First-principles data

formula  space group  method  result
Mn4 Ni1 Pd3  P4/mmm  GGA-PBEsol  average DOS within approximately ±0.2 eV of the Fermi level 0.476 states/eV per atom; spin polarisation near the Fermi level -36.53 %; polycrystalline shear modulus in the Voigt-Reuss-Hill approximation 59.46 GPa; VRH Young's modulus 158.4 GPa; C11 209.4 GPa; C12 107.8 GPa
Ag1 Au1 Cu2  I4/mmm  GGA-PBEsol  average DOS within approximately ±0.2 eV of the Fermi level 0.291 states/eV per atom; average electron speed at the Fermi level 10.94 10⁵ m/s; polycrystalline shear modulus in the Voigt-Reuss-Hill approximation 38.03 GPa; VRH Young's modulus 105.5 GPa; C11 205.7 GPa; C12 114.3 GPa